a stack of α-In2Se3-type Ga2Se3 (fourfold side up), α-In2Se3-type Ga2Se3 (fourfold side down) and α-In2Se3-type Ga2Se3 (fourfold side down) (bottom to top) in AcBbA BcCaB CaAbC stacking, sites lettered from the bottom, anions in capitals by HSE06 on r2SCAN+rVV10 geometries (remark: not checked against measurements) → vacuum-aligned VBM (top-side vacuum, at fractional distance 0.32 from Γ to M) -6.623 eV, VBM weight on layer 1 from the bottom 0.00 %, VBM weight on layer 2 from the bottom 0.00 %, VBM weight on layer 3 from the bottom 100 %, CBM energy at the Γ point referenced to the top-surface vacuum level -6.226 eV, share of the CBM partial charge density in layer 1 from the bottom 50 %
antipolar Pbca phase of Hf0.5Zr0.5O2 with La and Ta substituted on 3.12% and 3.12% of the cation sites, respectively, zero stress, one Hf15Zr15LaTaO64 special quasirandom structure (SQS) by HSE06 on r2SCAN+rVV10 geometries (remark: not checked against measurements) → energy referenced to the polar Pca21 structure -9.9 meV per formula unit